Simulation summary

CsCl-type InPd, r2SCAN lattice parameters and atomic positions; r2SCAN + Boltzmann transport with a constant mean free path (remark: not checked against measurements); transverse orbital magnetoresistance Δρ/ρ (averaged over three axes, with field times mean free path at 100 T nm) 0.52 %; transverse orbital magnetoresistance Δρ/ρ (averaged over three axes, with field times mean free path at 1000 T nm) 15 %; longitudinal orbital magnetoresistance Δρ/ρ (averaged over three axes, with field times mean free path at 100 T nm) 0.14 %; longitudinal orbital magnetoresistance Δρ/ρ (averaged over three axes, with field times mean free path at 1000 T nm) 6.1 %
Ge₄Lu₃ (Cmcm), r2SCAN-relaxed structure, a < b < c; PBEsol + Boltzmann transport with a constant mean free path (remark: not checked against measurements); transverse orbital magnetoresistance Δρ/ρ (averaged over three axes, with field times mean free path at 100 T nm) 2.0 %; transverse orbital magnetoresistance Δρ/ρ (averaged over three axes, with field times mean free path at 1000 T nm) 44 %; longitudinal orbital magnetoresistance Δρ/ρ (averaged over three axes, with field times mean free path at 100 T nm) 0.84 %; longitudinal orbital magnetoresistance Δρ/ρ (averaged over three axes, with field times mean free path at 1000 T nm) 13 %
AlB2-type hafnium diboride (P6/mmm), r2SCAN lattice parameters and atomic positions; HSE06 + Boltzmann transport with a constant mean free path (remark: not checked against measurements); transverse orbital magnetoresistance Δρ/ρ (averaged over three axes, with field times mean free path at 100 T nm) 1.7 %; transverse orbital magnetoresistance Δρ/ρ (averaged over three axes, with field times mean free path at 1000 T nm) 72 %; longitudinal orbital magnetoresistance Δρ/ρ (averaged over three axes, with field times mean free path at 100 T nm) 1.4 %; longitudinal orbital magnetoresistance Δρ/ρ (averaged over three axes, with field times mean free path at 1000 T nm) 42 %
Pd₄Y₃ (R3̄), r2SCAN lattice parameters and atomic positions; r2SCAN + spin-orbit coupling + Boltzmann transport with a constant mean free path (remark: not checked against measurements); transverse orbital magnetoresistance Δρ/ρ (averaged over three axes, with field times mean free path at 100 T nm) 2.8 %; transverse orbital magnetoresistance Δρ/ρ (averaged over three axes, with field times mean free path at 1000 T nm) 60 %; longitudinal orbital magnetoresistance Δρ/ρ (averaged over three axes, with field times mean free path at 100 T nm) 1.5 %; longitudinal orbital magnetoresistance Δρ/ρ (averaged over three axes, with field times mean free path at 1000 T nm) 28 %
BaSn (Cmcm), r2SCAN structure, axes c < a < b; LAK + Boltzmann transport with a constant mean free path (remark: not checked against measurements); transverse orbital magnetoresistance Δρ/ρ (averaged over three axes, with field times mean free path at 100 T nm) 2.8 %; transverse orbital magnetoresistance Δρ/ρ (averaged over three axes, with field times mean free path at 1000 T nm) 130 %; longitudinal orbital magnetoresistance Δρ/ρ (averaged over three axes, with field times mean free path at 100 T nm) 0.34 %; longitudinal orbital magnetoresistance Δρ/ρ (averaged over three axes, with field times mean free path at 1000 T nm) 5.9 %
As₂CsRh₂ (I4/mmm), r2SCAN lattice parameters and atomic positions; r2SCAN + spin-orbit coupling + Boltzmann transport with a constant mean free path (remark: not checked against measurements); transverse orbital magnetoresistance Δρ/ρ (averaged over three axes, with field times mean free path at 100 T nm) 0.73 %; transverse orbital magnetoresistance Δρ/ρ (averaged over three axes, with field times mean free path at 1000 T nm) 33 %; longitudinal orbital magnetoresistance Δρ/ρ (averaged over three axes, with field times mean free path at 100 T nm) 0.20 %; longitudinal orbital magnetoresistance Δρ/ρ (averaged over three axes, with field times mean free path at 1000 T nm) 12 %
CsHg₂ (Imma), r2SCAN-relaxed structure, a < b < c; PBEsol + Boltzmann transport with a constant mean free path (remark: not checked against measurements); transverse orbital magnetoresistance Δρ/ρ (averaged over three axes, with field times mean free path at 100 T nm) 2.7 %; transverse orbital magnetoresistance Δρ/ρ (averaged over three axes, with field times mean free path at 1000 T nm) 54 %; longitudinal orbital magnetoresistance Δρ/ρ (averaged over three axes, with field times mean free path at 100 T nm) 1.7 %; longitudinal orbital magnetoresistance Δρ/ρ (averaged over three axes, with field times mean free path at 1000 T nm) 27 %
Ge₂Ni₂Sr (I4/mmm), r2SCAN lattice parameters and atomic positions; LAK + Boltzmann transport with a constant mean free path (remark: not checked against measurements); transverse orbital magnetoresistance Δρ/ρ (averaged over three axes, with field times mean free path at 100 T nm) 1.3 %; transverse orbital magnetoresistance Δρ/ρ (averaged over three axes, with field times mean free path at 1000 T nm) 33 %; longitudinal orbital magnetoresistance Δρ/ρ (averaged over three axes, with field times mean free path at 100 T nm) 0.78 %; longitudinal orbital magnetoresistance Δρ/ρ (averaged over three axes, with field times mean free path at 1000 T nm) 14 %
As₂Sc₃ (Pnma), r²SCAN meta-GGA geometry, axes labelled c, a, b from longest to shortest; r2SCAN + spin-orbit coupling + Boltzmann transport with a constant mean free path (remark: not checked against measurements); transverse orbital magnetoresistance Δρ/ρ (averaged over three axes, with field times mean free path at 100 T nm) 2.5 %; transverse orbital magnetoresistance Δρ/ρ (averaged over three axes, with field times mean free path at 1000 T nm) 69 %; longitudinal orbital magnetoresistance Δρ/ρ (averaged over three axes, with field times mean free path at 100 T nm) 0.45 %; longitudinal orbital magnetoresistance Δρ/ρ (averaged over three axes, with field times mean free path at 1000 T nm) 8.4 %
GaSn₃Zr₅ (P6₃/mcm), r2SCAN lattice parameters and atomic positions; HSE06 + Boltzmann transport with a constant mean free path (remark: not checked against measurements); transverse orbital magnetoresistance Δρ/ρ (averaged over three axes, with field times mean free path at 100 T nm) 4.1 %; transverse orbital magnetoresistance Δρ/ρ (averaged over three axes, with field times mean free path at 1000 T nm) 80 %; longitudinal orbital magnetoresistance Δρ/ρ (averaged over three axes, with field times mean free path at 100 T nm) 1.7 %; longitudinal orbital magnetoresistance Δρ/ρ (averaged over three axes, with field times mean free path at 1000 T nm) 23 %
CsCl-type nickel beryllide, r2SCAN lattice parameters and atomic positions; r2SCAN + Boltzmann transport with a constant mean free path (remark: not checked against measurements; the lattice has imaginary phonons at 295 K in one or more functionals); transverse orbital magnetoresistance Δρ/ρ (averaged over three axes, with field times mean free path at 100 T nm) 0.72 %; transverse orbital magnetoresistance Δρ/ρ (averaged over three axes, with field times mean free path at 1000 T nm) 22 %; longitudinal orbital magnetoresistance Δρ/ρ (averaged over three axes, with field times mean free path at 100 T nm) 0.077 %; longitudinal orbital magnetoresistance Δρ/ρ (averaged over three axes, with field times mean free path at 1000 T nm) 2.0 %
Ge₄La₃Li₄ (Immm), r2SCAN-relaxed structure, a < b < c; LAK + Boltzmann transport with a constant mean free path (remark: not checked against measurements); transverse orbital magnetoresistance Δρ/ρ (averaged over three axes, with field times mean free path at 100 T nm) 2.9 %; transverse orbital magnetoresistance Δρ/ρ (averaged over three axes, with field times mean free path at 1000 T nm) 60 %; longitudinal orbital magnetoresistance Δρ/ρ (averaged over three axes, with field times mean free path at 100 T nm) 1.2 %; longitudinal orbital magnetoresistance Δρ/ρ (averaged over three axes, with field times mean free path at 1000 T nm) 19 %
La4Al5Br2 (Cmmm), r2SCAN structure, axes c < a < b; r2SCAN + spin-orbit coupling + Boltzmann transport with a constant mean free path (remark: not checked against measurements); transverse orbital magnetoresistance Δρ/ρ (averaged over three axes, with field times mean free path at 100 T nm) 3.7 %; transverse orbital magnetoresistance Δρ/ρ (averaged over three axes, with field times mean free path at 1000 T nm) 85 %; longitudinal orbital magnetoresistance Δρ/ρ (averaged over three axes, with field times mean free path at 100 T nm) 1.8 %; longitudinal orbital magnetoresistance Δρ/ρ (averaged over three axes, with field times mean free path at 1000 T nm) 28 %
Al₂Au₃Sr (Pnma), r2SCAN-optimized geometry with lattice parameters b < c < a; PBEsol + Boltzmann transport with a constant mean free path (remark: not checked against measurements); transverse orbital magnetoresistance Δρ/ρ (averaged over three axes, with field times mean free path at 100 T nm) 6.1 %; transverse orbital magnetoresistance Δρ/ρ (averaged over three axes, with field times mean free path at 1000 T nm) 110 %; longitudinal orbital magnetoresistance Δρ/ρ (averaged over three axes, with field times mean free path at 100 T nm) 3.1 %; longitudinal orbital magnetoresistance Δρ/ρ (averaged over three axes, with field times mean free path at 1000 T nm) 46 %
BaPdSi (P2₁3), r2SCAN lattice parameters and atomic positions; LAK + Boltzmann transport with a constant mean free path (remark: not checked against measurements); transverse orbital magnetoresistance Δρ/ρ (averaged over three axes, with field times mean free path at 100 T nm) 0.93 %; transverse orbital magnetoresistance Δρ/ρ (averaged over three axes, with field times mean free path at 1000 T nm) 50 %; longitudinal orbital magnetoresistance Δρ/ρ (averaged over three axes, with field times mean free path at 100 T nm) 0.44 %; longitudinal orbital magnetoresistance Δρ/ρ (averaged over three axes, with field times mean free path at 1000 T nm) 16 %
LiPd (P6̄m2), r2SCAN lattice parameters and atomic positions; LAK + Boltzmann transport with a constant mean free path (remark: not checked against measurements); transverse orbital magnetoresistance Δρ/ρ (averaged over three axes, with field times mean free path at 100 T nm) 0.19 %; transverse orbital magnetoresistance Δρ/ρ (averaged over three axes, with field times mean free path at 1000 T nm) 8.8 %; longitudinal orbital magnetoresistance Δρ/ρ (averaged over three axes, with field times mean free path at 100 T nm) 0.007 %; longitudinal orbital magnetoresistance Δρ/ρ (averaged over three axes, with field times mean free path at 1000 T nm) 0.25 %